the first intermediate in the aqueous cleavage of the Si-N bond of Si(NH2)2(OH)-NHSiH3 (a cluster model of silicon nitride) by two HF (3 further explicit waters, etchant at 1 mol/L, its parts already together, associative path; at this point: adduct) was studied in B3LYP-D4/C-PCM, where its internuclear distance of the scissile Si–N bond to the leaving group equals 1.768 Å, its silicon–fluorine distance in the new bond equals 1.711 Å and its angle between the newly formed bond and the leaving-group bond equals 91 °. an N dangling bond (backed by two Si) with O in place of the N near the interface of Si4O5N2 on Si(001) (a-Si₄O₅N₂ side of interface 2, d = 4.5 Å) was studied in HSE (remark: one site in one model; shallow levels aren't counted), where its stable defect charge state q from VBM to CBM of Si equals 0.00 e. Na₂PdH₂ in I4/mmm, No. 139 (r2SCAN-optimized geometry) was studied in LAK, where its ρ₀λ product along a (constant mean free path approximation) equals 86.8 ×10⁻¹⁶ Ω m², its resistivity–mean free path product for transport along c, constant-λ approximation equals 768 ×10⁻¹⁶ Ω m² and its ρλ product (constant mean free path, from the direction-averaged conductivity) equals 123 ×10⁻¹⁶ Ω m². Within r²SCAN, a Rh interstitial defect (Rhᵢ) in monoclinic hafnia (net magnetization 1 μB (q = +2), 0 μB (q = +1)) (remark: such barriers missed their lab check, and real ones can be far lower) is found to have a classical barrier for electron capture at charge state +2 (configuration-coordinate diagram) of 1.14 eV and a Marcus-theory energy barrier to electron capture, initial charge +2 of 1.31 eV. The reaction Co(acac)* + Hacac(g) → Co(acac)2* + 0.5 H2(g) at the added Co atom (originally bonded to 3 Co) on Co(0001) surface with an adatom (surface unit cell of 1.31 nm²) was studied in r²SCAN+rVV10 (remark: not checked against measurements; a state may be metastable; crowded by its periodic images), where its ΔE of ligand uptake equals -1.94 eV. Within GGA-PBEsol, wurtzite AlN with Gd on 8.33% of the cation sites (stress-free, one quasi-random Al44Gd4N48 cell, lowest unconstrained path found for polarization reversal in 48 formula units) (remark: not checked against measurements) is found to have an activation barrier for ferroelectric switching of 70.4 meV per formula unit. Within r²SCAN+rVV10, an isolated slab with 6 metal-atom layers built from bulk P21/c ZrO₂ in the (100) orientation (before adsorption) (remark: not checked against measurements) is found to have a surface energy σ (mean of both faces) of 2.0 J/m2, an energy measured from that of the bulk P21/c monoclinic structure of 562.1 meV per cation and an absolute electrostatic potential energy difference between the vacuum regions on either side of the slab of 0.00 eV. Bis(ethylcyclopentadienyl)ruthenium adsorbed on a full inhibitor layer of trimethoxy(propyl)silane (bound by Si(nPr)(OMe)3 + H* → SiC5H13O2* + CH4O; 2.0 per nm²) on a-WO₃ with 4.1 OH/nm² (W native oxide model) (1.46 nm² surface unit cell) was studied in optB88-vdW//r²SCAN+rVV10 (remark: not checked against measurements; one patch of a glass that a learned potential made), where its molecular E_ads, negative for exothermic adsorption equals -1.09 eV. Interstitial F in diamond-cubic Ge in Fd-3m (charge -1, no free-carrier scattering, 1e20 defects/cm³) was studied in r²SCAN + T-matrix and Boltzmann transport (remark: this method missed its lab check on dopants that give free carriers), where its average inverse relaxation time for phonon-defect scattering at 0.5 THz equals 0.0061 ns⁻¹, its average inverse relaxation time for phonon-defect scattering at 1 THz equals 0.12 ns⁻¹, its average inverse relaxation time for phonon-defect scattering at 1.5 THz equals 1.5 ns⁻¹, its average inverse relaxation time for phonon-defect scattering at 2 THz equals 53 ns⁻¹, its average inverse relaxation time for phonon-defect scattering at 3 THz equals 26 ns⁻¹ and its average inverse relaxation time for phonon-defect scattering at 4 THz equals 6.8 ns⁻¹. An In atom (bonded to 6 O; to 5 O without the defect; 2.50 Å from the defect) at interstitial H (charge -1; as a hydroxyl; nearest metals In at 2.5 Å, In at 2.7 Å, Zn at 2.7 Å, In at 2.7 Å and In at 2.9 Å) in low-density amorphous InGaZnO₄ (5.53 g/cm³) was studied in r²SCAN (remark: such values missed their lab check, which had only other elements; a learned potential made the glass; metals trap two of the electrons, and in HSE06 such forms are almost never as stable as charge +1; includes a lasting rearrangement of the glass), where its C_Q(¹¹⁵In) equals -162 MHz and its ηQ equals 0.66. Within r²SCAN, an O atom (bonded to 1 In and 2 Zn; 2.65 Å from the defect) at an O vacancy holding two H (charge 0; as two H on metals; the missing O was bonded to 1 In and 3 Zn; nearest metals Zn at 2.1 Å, Zn at 2.1 Å, Zn at 2.3 Å, In at 2.3 Å and Zn at 3.2 Å) in amorphous In-Zn oxide (In:Zn = 1:3) (remark: such values missed their lab check; a learned potential made the glass) is found to have a NQCC C_Q for ¹⁷O of 4.94 MHz and a ηQ of 0.53. Within PBE0-D3(BJ)//ωB97X-D3(BJ), the homogeneous gas reaction in which Pt(CH₂CHCH₂)₂ and AlCl₃ swap ligands to yield Pt(CH₂CHCH₂)Cl and Al(CH₂CHCH₂)Cl₂ (remark: not checked against measurements) is found to have a heat of reaction ΔH at 298 K of 112.1 kJ mol⁻¹. the gas-phase dissociative ionization e⁻ + TiCl3(NEtMe) → TiCl2(NEtMe) + Cl⁺ + 2 e⁻ was studied in PBE0-D3(BJ)//ωB97X-D3(BJ) (remark: not checked against measurements), where its thermochemical threshold at 0 K equals 17.08 eV. Within ωB97X-D3(BJ), an intermediate of the gas-phase reaction HfCpCl3 + HOSiH2OSiH2OH → Hf(OSiH2OSiH2OH)Cl3 + CpH (singlet, whose only reacting bonds are the old Hf-C and the old H-O and the new Hf-O and the new H-C; path: direct proton transfer from the second OH; second reactant: a molecular model of a pair of neighbouring silanols; surface modeled: silica) is found to have a Hf–O distance (bond formed in the reaction) of 2.32 Å, a Mayer bond order of the Hf–O bond formed in the reaction of 0.34, a H–C distance (bond formed in the reaction) of 1.10 Å, a Mayer bond order of the H–C bond formed in the reaction of 0.91, a H–O distance (bond formed in the reaction) of 3.67 Å and a Mayer bond order of the H–O bond formed in the reaction of 0.00. monoclinic ZrO₂ (P21/c) alloyed with Y and Ta at 12.5% and 12.5% of the metal sites, respectively (fully relaxed, single Zr₂₄Y₄Ta₄O₆₄ SQS) was studied in GGA-PBEsol (remark: not checked against measurements), where its mean electronic dielectric constant equals 5.28. P42/nmc tetragonal ZrO₂ containing 6.25% cerium on the metal sites (Zr₃₀Ce₂O₆₄ SQS supercell, one configuration, matched to the polar phase's (111) plane at -1% biaxial strain, own lowest-energy orientation) was studied in LDA (remark: the same calculation in r2SCAN+rVV10 missed its lab check), where its relative energy (polar Pca2_1 film = 0) equals -7.7 meV per formula unit.